DFT results

Crystal, Space group, System, Method, Remark, Result
insertion channel of the gas-phase SiF2 + HfCl4 reaction leading to Hf(SiClF2)Cl3, -, -, CCSD(T)//ωB97X-D3(BJ), the same calculation in ωB97M-V missed its lab check on transition metals' reaction enthalpies; the bond is only partly broken in the product, H(products) − H(reactants) at 298 K -20.4 kJ/mol
alpha-Al2O3, R-3c, "Fe on Al's site, charge -2, spin 3/2, about C3 symmetry", PBEsol on HSE06 geometries, -, net unpaired spin on all aluminum atoms combined 0.00 electrons; net unpaired spin on all iron atoms combined 2.78 electrons; net unpaired spin on all oxygen atoms combined 0.23 electrons